c-Si, pair made of substitutional Sb and substitutional Te (Sb_Si–Te_Si), μ_tot(q = +2) = 1 μB, μ_tot(q = +1) = 0 μB | DFT (r2SCAN) (remark: it has rearranged away from the named sites; the pair isn't bound at some charges; from an extrapolated curve; such values missed their lab check) | relaxation energy in charge state +2, from the equilibrium geometry of charge state +1: 0.48 eV
zinc-blende SiGe, pair made of a substitutional B impurity at the Si site and the Si vacancy (B_Si–V_Si), ordered alloy, total magnetic moment 1 μB for q = -2 and 0 μB for q = -3 | DD-r²SCAN (remark: the spin is unsure; the same atoms are lower as another defect; a lower electronic state was found; the pair isn't bound at some charges; such values missed their lab check) | relaxation energy in charge state -2, from the equilibrium geometry of charge state -3: 0.21 eV | HR factor, q = -2, starting at the q = -3 geometry: 18 | effective mode energy in charge state -2, one-dimensional -2/-3 configuration coordinate: 12 meV | relaxation energy in charge state -3, from the equilibrium geometry of charge state -2: 0.23 eV | HR factor, q = -3, starting at the q = -2 geometry: 19 | effective mode energy in charge state -3, one-dimensional -2/-3 configuration coordinate: 12 meV
cassiterite (SnO2), substitutional P impurity at the O site (P_O), N↑ − N↓ equivalent to 0 μB at q = +7 and 1 μB at q = +6, higher-lying local minimum at q = +6 | hybrid DFT (HSE06) (remark: it has rearranged away from the named sites; one charge is never the lowest (negative U); an unsure charge correction; such values missed their lab check) | relaxation energy in charge state +7, from the equilibrium geometry of charge state +6: 0.87 eV | HR factor, q = +7, starting at the q = +6 geometry: 31 | effective mode energy in charge state +7, one-dimensional +7/+6 configuration coordinate: 22 meV | effective mode energy in charge state +6, one-dimensional +7/+6 configuration coordinate: 17 meV
HfSiO4 (space group I41/amd, #141), substitutional Fe impurity at the Hf site (Fe_Hf), μ_tot(q = 0) = 6 μB, μ_tot(q = -1) = 5 μB | HISS (remark: the spin is unsure; from an extrapolated curve; such values missed their lab check) | relaxation energy in charge state 0, from the equilibrium geometry of charge state -1: 1.45 eV | HR factor, q = 0, starting at the q = -1 geometry: 39
alpha-Al2O3 (space group R-3c), Nb on Al's site, net spin 1 μB at charge +1 and 2 μB at charge 0 | hybrid DFT (HSE06) (remark: such values missed their lab check) | relaxation energy in charge state +1, from the equilibrium geometry of charge state 0: 1.16 eV | HR factor, q = +1, starting at the q = 0 geometry: 14 | effective mode energy in charge state +1, one-dimensional +1/0 configuration coordinate: 72 meV | relaxation energy in charge state 0, from the equilibrium geometry of charge state +1: 1.20 eV | HR factor, q = 0, starting at the q = +1 geometry: 15 | effective mode energy in charge state 0, one-dimensional +1/0 configuration coordinate: 70 meV
α-quartz SiO2, pair made of a substitutional C impurity at the O site and the O vacancy (C_O–V_O), μ_tot(q = +2) = 0 μB, μ_tot(q = +1) = 1 μB | HISS (remark: an unsure charge correction; such values missed their lab check) | relaxation energy in charge state +2, from the equilibrium geometry of charge state +1: 1.22 eV | HR factor, q = +2, starting at the q = +1 geometry: 27 | effective mode energy in charge state +2, one-dimensional +2/+1 configuration coordinate: 36 meV | relaxation energy in charge state +1, from the equilibrium geometry of charge state +2: 1.39 eV | HR factor, q = +1, starting at the q = +2 geometry: 28 | effective mode energy in charge state +1, one-dimensional +2/+1 configuration coordinate: 41 meV
zinc-blende GaSb (space group F-43m, #216), Sb vacancy (V_Sb), μ_tot(q = 0) = 1 μB, μ_tot(q = -1) = 0 μB | DD-r²SCAN (remark: one charge is never the lowest (negative U); the same atoms are lower as another defect; from an extrapolated curve; such values missed their lab check) | relaxation energy in charge state 0, from the equilibrium geometry of charge state -1: 0.43 eV
hexagonal BN, substitutional Mg impurity at the B site (Mg_B), μ_tot(q = +1) = 2 μB, μ_tot(q = 0) = 1 μB | HISS (remark: it has rearranged away from the named sites; such values missed their lab check) | relaxation energy in charge state +1, from the equilibrium geometry of charge state 0: 0.63 eV | HR factor, q = +1, starting at the q = 0 geometry: 12 | effective mode energy in charge state +1, one-dimensional +1/0 configuration coordinate: 47 meV | relaxation energy in charge state 0, from the equilibrium geometry of charge state +1: 0.73 eV | HR factor, q = 0, starting at the q = +1 geometry: 12 | effective mode energy in charge state 0, one-dimensional +1/0 configuration coordinate: 55 meV
β-Ga2O3 (space group C2/m, #12), pair made of a substitutional S impurity at the O site and the O vacancy (S_O–V_O), O sites with 3 Ga ligands, mean bond length 1.91 Å, and 3 Ga ligands, mean bond length 1.91 Å, net spin moment 1 μB when the charge is +1 and 0 μB when it is 0, metastable geometry at charge 0 | hybrid DFT (HSE06) (remark: one charge is never the lowest (negative U); such values missed their lab check) | relaxation energy in charge state +1, from the equilibrium geometry of charge state 0: 1.64 eV | HR factor, q = +1, starting at the q = 0 geometry: 60 | effective mode energy in charge state +1, one-dimensional +1/0 configuration coordinate: 24 meV | relaxation energy in charge state 0, from the equilibrium geometry of charge state +1: 1.21 eV | HR factor, q = 0, starting at the q = +1 geometry: 44 | effective mode energy in charge state 0, one-dimensional +1/0 configuration coordinate: 23 meV
B3 AlAs, As vacancy (V_As), μ_tot(q = 0) = 1 μB, μ_tot(q = -1) = 0 μB | DD-r²SCAN (remark: one charge is never the lowest (negative U); such values missed their lab check) | relaxation energy in charge state 0, from the equilibrium geometry of charge state -1: 0.52 eV | HR factor, q = 0, starting at the q = -1 geometry: 32 | effective mode energy in charge state 0, one-dimensional 0/-1 configuration coordinate: 16 meV | relaxation energy in charge state -1, from the equilibrium geometry of charge state 0: 0.61 eV | HR factor, q = -1, starting at the q = 0 geometry: 28 | effective mode energy in charge state -1, one-dimensional 0/-1 configuration coordinate: 21 meV
C (space group Fd-3m), interstitial C, net spin 1 μB at charge +1 and 0 μB at charge 0 | DFT (r2SCAN) (remark: the spin is unsure; may be a broken-symmetry spin state; such values missed their lab check) | relaxation energy in charge state +1, from the equilibrium geometry of charge state 0: 0.16 eV | HR factor, q = +1, starting at the q = 0 geometry: 1.9 | effective mode energy in charge state +1, one-dimensional +1/0 configuration coordinate: 82 meV | relaxation energy in charge state 0, from the equilibrium geometry of charge state +1: 0.16 eV | HR factor, q = 0, starting at the q = +1 geometry: 2.2 | effective mode energy in charge state 0, one-dimensional +1/0 configuration coordinate: 74 meV
wurtzite GaN (space group P63mc), Ca on Ga's site next to Cd on Ga's site, net spin 0 μB at charge 0 and 1 μB at charge -1 | HISS (remark: the spin is unsure; may be a broken-symmetry spin state; such values missed their lab check) | relaxation energy in charge state 0, from the equilibrium geometry of charge state -1: 0.68 eV | HR factor, q = 0, starting at the q = -1 geometry: 18 | effective mode energy in charge state 0, one-dimensional 0/-1 configuration coordinate: 32 meV | relaxation energy in charge state -1, from the equilibrium geometry of charge state 0: 0.76 eV | HR factor, q = -1, starting at the q = 0 geometry: 19 | effective mode energy in charge state -1, one-dimensional 0/-1 configuration coordinate: 35 meV
β-Si3N4, pair made of a substitutional P impurity at the Si site and an interstitial O atom (P_Si–O_i), N↑ − N↓ equivalent to 0 μB at q = +1 and 1 μB at q = 0, higher-lying local minimum at q = +1 | DD-r²SCAN (remark: it has rearranged away from the named sites; a lower electronic state was found; the pair isn't bound at some charges; such values missed their lab check) | relaxation energy in charge state +1, from the equilibrium geometry of charge state 0: 1.62 eV | relaxation energy in charge state 0, from the equilibrium geometry of charge state +1: 4.28 eV
anatase TiO2, substitutional Cr impurity at the Ti site (Cr_Ti), μ_tot(q = +2) = 2 μB, μ_tot(q = +1) = 1 μB | DD-r²SCAN (remark: the same atoms are lower as another defect; the spin is unsure; from an extrapolated curve; such values missed their lab check) | relaxation energy in charge state +2, from the equilibrium geometry of charge state +1: 1.18 eV | HR factor, q = +2, starting at the q = +1 geometry: 26
monoclinic ZrO2 (space group P21/c), Cd on Zr's site, net spin 2 μB at charge +2 and 1 μB at charge +1 | DFT (r2SCAN) (remark: the same atoms are lower as another defect; one charge would lose its carrier to a band; depends on the cell's size; from an extrapolated curve; such values missed their lab check) | relaxation energy in charge state +2, from the equilibrium geometry of charge state +1: 0.31 eV | HR factor, q = +2, starting at the q = +1 geometry: 4.4
InGaZnO4 (space group P2/m, #10), pair made of a substitutional N impurity at the O site and an interstitial H atom (N_O–H_i), ordered-cation cell, O site, neighbours 2 Ga + 2 Zn, d_avg = 2.03 Å, M = 1 μB (q = +3), M = 0 μB (q = +2), metastable at q = +2 | hybrid DFT (HSE06) (remark: one charge is never the lowest (negative U); the pair isn't bound at some charges; such values missed their lab check) | relaxation energy in charge state +3, from the equilibrium geometry of charge state +2: 1.29 eV | HR factor, q = +3, starting at the q = +2 geometry: 42 | effective mode energy in charge state +3, one-dimensional +3/+2 configuration coordinate: 27 meV | relaxation energy in charge state +2, from the equilibrium geometry of charge state +3: 1.52 eV | HR factor, q = +2, starting at the q = +3 geometry: 40 | effective mode energy in charge state +2, one-dimensional +3/+2 configuration coordinate: 35 meV